HSE06+D3(BJ) predicts that ordered Ta0.75Nb0.25Te2 [R-3m] has an E_f of -0.43 eV atom⁻¹. DFT (PBEsol) predicts that potassium tetrathiophosphate [I-43m] has a lowest optical phonon frequency at Γ (imaginary shown as negative) of 63.09 cm^-1, a mean high-frequency relative permittivity of 3.684, a static refractive index n(0) averaged over directions of 1.919 and a linear birefringence (e-ray index minus o-ray index) of 0.000. DFT (r2SCAN) predicts that Ga3AlCa4O10 [Fmm2] has a lowest optical phonon frequency at Γ (imaginary shown as negative) of 129.2 cm^-1, a mean high-frequency relative permittivity of 3.484 and a static refractive index n(0) averaged over directions of 1.867. hybrid DFT (HSE06) gives BeMg3STe3 [R3m] a C13 of 27.62 GPa, a C33 of 80.33 GPa, a C44 of 17.52 GPa, a Poisson's ratio (Voigt–Reuss–Hill average) of 0.317, an aggregate compressional wave velocity V_P of 4.415 km/s and a transverse elastic wave velocity in the polycrystal of 2.287 km/s.